O vacancy–N complex near the amorphous Al2O3/bixbyite In2O3(001) interface, 5.2 Å deep in a-Al2O3, measured from interface 1 by TASK (remark: one site in one model; includes a wider rearrangement of the stack; the same calculation in HSE06 missed its lab check) → transition level above valence band of bixbyite In2O3 (+3/+2) 1.74 eV, transition level above valence band of bixbyite In2O3 (+2/0) 1.69 eV, transition level above valence band of bixbyite In2O3 (+2/-1) 1.72 eV